Crystal; Space group; Theory; Result
Ba2DyO6U; I4/m; r2SCAN+U; M_tot (excl. 4f) 0.00 μB per formula unit
RbTl2I3; I4/mmm; DFT (r2SCAN); r²SCAN bandgap excluding SOC 2.86 eV
HOPu; P4/nmm; DFT (r2SCAN); "electron effective mass for density of states calculations 4.3 m_e; effective density of states at the conduction band edge at room temperature 2.2e+20 per cm³; spacing of the two lowest conduction bands in the spin channel of the CBM 0.16 eV; hole effective mass mp* 2.3 m_e; m*_DOS,h 5.5 m_e; NV (300 K) 3.2e+20 per cm³"
AgCaZn; C2/m; DFT (r2SCAN); stiffness matrix element C46 6.5 GPa